First-principles data

Ag4 Pd1 [C2/m] was studied in r2SCAN meta-GGA, where its absorption cross section per unit volume of a small sphere in water from 400 to 700 nm equals 31 μm²/μm³ and its absorption cross section per unit volume of a small sphere in water from 700 to 1350 nm equals 3.4 μm²/μm³. AcURu2 [R-3m] was studied in r2SCAN meta-GGA, where its absorption cross section per unit volume of a small sphere in water from 400 to 700 nm equals 11 μm²/μm³ and its absorption cross section per unit volume of a small sphere in water from 700 to 1350 nm equals 3.2 μm²/μm³. CsCl-type YCd was studied in r2SCAN meta-GGA, where its absorption cross section per unit volume of a small sphere in water from 400 to 700 nm equals 18 μm²/μm³ and its absorption cross section per unit volume of a small sphere in water from 700 to 1350 nm equals 6.2 μm²/μm³. Within r2SCAN meta-GGA, LaCuGe3 [Cmmm] is found to have an absorption cross section per unit volume of a small sphere in water from 400 to 700 nm of 16 μm²/μm³ and an absorption cross section per unit volume of a small sphere in water from 700 to 1350 nm of 4.4 μm²/μm³. MgZr3Mn2 [P4/mmm] was studied in r2SCAN meta-GGA, where its absorption cross section per unit volume of a small sphere in water from 400 to 700 nm equals 17 μm²/μm³ and its absorption cross section per unit volume of a small sphere in water from 700 to 1350 nm equals 5.1 μm²/μm³. ScPd9Cu2 [P4/mmm] was studied in r2SCAN meta-GGA, where its absorption cross section per unit volume of a small sphere in water from 400 to 700 nm equals 17 μm²/μm³ and its absorption cross section per unit volume of a small sphere in water from 700 to 1350 nm equals 4.1 μm²/μm³. Al1 Cu1 La3 [C2/m] was studied in r2SCAN meta-GGA, where its absorption cross section per unit volume of a small sphere in water from 400 to 700 nm equals 18 μm²/μm³ and its absorption cross section per unit volume of a small sphere in water from 700 to 1350 nm equals 4.5 μm²/μm³. Within r2SCAN meta-GGA, Ga1 Pt1 V2 [P4/mmm] is found to have an absorption cross section per unit volume of a small sphere in water from 400 to 700 nm of 13 μm²/μm³ and an absorption cross section per unit volume of a small sphere in water from 700 to 1350 nm of 5.2 μm²/μm³.